We ran ωB97M-V//ωB97X-D3(BJ) on the gas-phase dissociation GaMe2(nPr)⁻ → GaMe(nPr)⁻ + CH3 (remark: not checked against measurements; the ion is at best metastable) and found that its E_diss at 0 K is 2.06 eV.
When the gas-phase dissociation TaMe5⁻ → TaMe4 + CH3⁻ is calculated with ωB97M-V//ωB97X-D3(BJ) (remark: not checked against measurements; a structure keeps a stray imaginary mode), the E_diss at 0 K is 2.81 eV.